Calculated properties

| Compound | Case | Method | Remark | Anisotropic ¹⁹³Ir hyperfine constant b (A∥ = a + 2b) [MHz] |
|---|---|---|---|---|
| monoclinic gallia | Ir incorporated on the Ga sublattice, charge +1, spin 1/2, on the Ga site with 6 O at a mean 2.00 Å, about Cs symmetry, nucleus: Ir with 6 O at 1.95 to 2.04 Å, part of the defect and with the most spin | r2SCAN on HSE06 geometries | transition-metal guests' couplings missed their lab check; the orbital term is left out, and may be large; the isotropic part lacks core polarization; in a test radical the isotropic part was over 25% off the all-electron value | -17.9 |